DFT results

BaAu$_2$SiS$_4$ [I222], (010) face
functional: r²SCAN
ionization energy: 5.9 eV

α-PbO2-type GeO$_2$, (021) face
functional: r²SCAN
ionization energy: 8.4 eV

CsBe$_4$P$_3$ [P4/mmm], (001) face
functional: r2SCAN+rVV10
ionization energy: 1.0 eV

ilmenite AgSbO$_3$ [R-3], (0001) face
functional: r2SCAN+rVV10
ionization energy: 5.6 eV